Computed values

atomic Cl adsorbed on Co/Si-terminated CoSi(100) precovered with 1.3 iPr-amd per nm², 1.56 nm² cell, iPr-amd: N,N'-diisopropylacetamidinate
functional: RPBE//rev-vdW-DF2
remark: the same calculation in rev-vdW-DF2 missed its lab check on clean surfaces; the clean surface's cell may differ in width
change in adsorption energy relative to the clean surface (positive = weaker binding): 0.07 eV

HI on Rh(111) with 9.9 preadsorbed CO per nm², supercell area of 1.01 nm²
functional: optB88-vdW//rev-vdW-DF2
remark: the same calculation in rev-vdW-DF2 missed its lab check on clean surfaces; the layer rearranges into a higher form than its reference, and a lower one may exist; an adsorbed state may be short-lived
change in adsorption energy relative to the clean surface (positive = weaker binding): 0.33 eV

Mo(C6H6) on O/Mo(110) at an O precoverage of 11.4 atoms/nm², supercell area of 1.75 nm²
functional: optB88-vdW//rev-vdW-DF2
remark: the same calculation in rev-vdW-DF2 missed its lab check on clean surfaces; the layer rearranges into a higher form than its reference, and a lower one may exist; an adsorbate's ring lies on the surface, and has nearly left its metal; the layer has a lower arrangement that the search missed; the clean surface was searched harder than the layer; the clean surface's cell may differ in width; it binds differently on the clean surface
change in adsorption energy relative to the clean surface (positive = weaker binding): 0.90 eV

Ru(CH2CHCHCH2) on O/Ru(10-15) at an O precoverage of 8.9 atoms/nm², supercell area of 1.35 nm²
functional: RPBE//rev-vdW-DF2
remark: the same calculation in rev-vdW-DF2 missed its lab check on clean surfaces; the layer rearranges into a higher form than its reference, and a lower one may exist; the search may have missed a lower arrangement of the layer; it binds differently on the clean surface
change in adsorption energy relative to the clean surface (positive = weaker binding): 1.31 eV

SiH3SiHSiH3 adsorbed on a MnP-type RhSi(011) slab (axes b < a < c), Si-terminated and precovered with 8.8 Cl per nm², supercell area of 1.58 nm²
functional: r2SCAN+rVV10//rev-vdW-DF2
remark: the same calculation in rev-vdW-DF2 missed its lab check on clean surfaces; an adsorbed state may be short-lived; an adsorbate has partly split
change in adsorption energy relative to the clean surface (positive = weaker binding): 0.29 eV

H2* on Ir(111) with C5H5 preadsorbed at 1.2 nm⁻², supercell area of 1.61 nm²
functional: optB88-vdW//rev-vdW-DF2
remark: the same calculation in rev-vdW-DF2 missed its lab check on clean surfaces; the clean surface's cell may differ in width
change in adsorption energy relative to the clean surface (positive = weaker binding): -0.05 eV

SiH3 adsorbed on Ni/Si-terminated NiSi(111) precovered with 1.9 ethylcyclopentadienyl groups per square nanometre, supercell area of 1.54 nm²
functional: optB88-vdW//rev-vdW-DF2
remark: the same calculation in rev-vdW-DF2 missed its lab check on clean surfaces; the clean surface's cell may differ in width
change in adsorption energy relative to the clean surface (positive = weaker binding): -0.03 eV

MoBr4/N(CH3)2-covered tetragonal MoSi2(112) (Si-terminated, 4.0 N(CH3)2/nm²), supercell area of 1.24 nm²
functional: optB88-vdW//rev-vdW-DF2
remark: the same calculation in rev-vdW-DF2 missed its lab check on clean surfaces; an adsorbed state may be short-lived; it may split as it lands; it binds differently on the clean surface
change in adsorption energy relative to the clean surface (positive = weaker binding): 2.22 eV

Al(C2H5)3 adsorbed on Al-terminated θ-CuAl2(001) precovered with 1.1 iPr-amd per nm², 1.83 nm² cell, iPr-amd: N,N'-diisopropylacetamidinate
functional: optB88-vdW//rev-vdW-DF2
remark: the same calculation in rev-vdW-DF2 missed its lab check on clean surfaces; the surface itself rearranges; the layer rearranges into a higher form than its reference, and a lower one may exist; the clean surface's cell may differ in width
change in adsorption energy relative to the clean surface (positive = weaker binding): -0.06 eV